HgAl2Te4 (I-4) by GGA-PBEsol -> bulk modulus B 30 GPa
Ti4InC2As (P-6m2) by GGA-PBEsol -> bulk modulus B 155 GPa
HfNiAg (I4mm) by GGA-PBEsol -> bulk modulus B 152 GPa
K2CaCdBiSb (I2_12_12_1) by GGA-PBEsol -> bulk modulus B 22 GPa
MgCd2BeSe4 (Pm) by GGA-PBEsol -> bulk modulus B 54 GPa
Si2SeS3 (P-3m1) by rVV10 -> bulk modulus B 44 GPa
Rh3Zn2Sb (P-3m1) by HSE -> bulk modulus B 190 GPa
BaIrNiAg (R3m) by GGA-PBEsol -> bulk modulus B 71 GPa
Y2OSeF2 (R-3m) by GGA-PBEsol -> bulk modulus B 116 GPa
Cd4SSeTe2 (P-42m) by PET-OMAD-S+D3(BJ) (machine-learned potential) -> bulk modulus B 52 GPa
Cs2Pt3Te4 (Fmmm) by PET-MAD-S 1.6 (machine-learned potential) -> bulk modulus B 18 GPa
Sc6Sn2N (Fm-3m) by HSE12 -> bulk modulus B 89 GPa